CCC on the (10$\bar{1}$5) surface of ruthenium; RPBE//rev-vdW-DF2 (remark: the same calculation in rev-vdW-DF2 missed its lab check); formation energy referenced to gas-phase CH$_{4}$ and H$_{2}$: 4.90 eV
Ta(CH$_{3}$)$_{2}$Cl adsorbed on the Al-terminated Al$_{3}$Ta(110) surface; RPBE//rev-vdW-DF2 (remark: the same calculation in rev-vdW-DF2 missed its lab check); energy of formation from Ta(s), CH$_{4}$(g), HCl(g) and H$_{2}$(g): 0.97 eV
Ir(CH3C(O)CC(CH3)O)(CO)2 adsorbed on Ir(111) precovered with 5.0 O per nm², 1.61 nm² cell; RPBE//rev-vdW-DF2 (remark: the same calculation in rev-vdW-DF2 missed its lab check on clean surfaces); energy of formation from Ir(s), CH$_{4}$(g), H$_{2}$O(g) and H$_{2}$(g): 10.46 eV; change in adsorption energy relative to the clean surface (positive = weaker binding): 0.37 eV
H_O (one H on an O site) in amorphous In-Ga-Zn oxide with In:Ga:Zn = 5:1:3, averaged across sites, E$_{F}$ at the CBM, relative to half the O$_{2}$ and half the H$_{2}$ energies; HISS (remark: a learned potential made the glass; not checked against measurements); formation energy of the defect in the +1 charge state: 3.50 eV
Ru(CH3NC(CH3)NCH2)(Me-amd) adsorbed on Al-terminated RuAl(100), Me-amd: N,N'-dimethylacetamidinate; r2SCAN+rVV10//rev-vdW-DF2 (remark: the same calculation in rev-vdW-DF2 missed its lab check); energy of formation from Ru(s), CH$_{4}$(g), NH$_{3}$(g) and H$_{2}$(g): 7.97 eV
one N atom replacing one O atom in a-Ga$_{2}$O$_{3}$, O site originally coordinated by three Ga at 1.84, 1.84 and 1.91 Å, Fermi level at the CBM, relative to ½N$_{2}$ and ½O$_{2}$; DD-PBE0 (remark: a learned potential made the glass; not checked against measurements, and a related check on crystals missed; one site in one model; may include the glass's own relaxation); formation energy of the defect in the +1 charge state: 7.29 eV; formation energy of the defect in the -1 charge state: 2.16 eV
Mo(OH)/β-Mo$_{2}$N(001) (mixed Mo/N termination); rev-vdW-DF2 (remark: this method missed its lab check); energy of formation from Mo(s), H$_{2}$O(g) and H$_{2}$(g): 0.32 eV
TiCl/TiSi$_{2}$(021) adsorption system (C49 phase, Si outermost layer, axes ordered a < c < b); r2SCAN+rVV10//rev-vdW-DF2 (remark: the same calculation in rev-vdW-DF2 missed its lab check); energy of formation from Ti(s), HCl(g) and H$_{2}$(g): -2.85 eV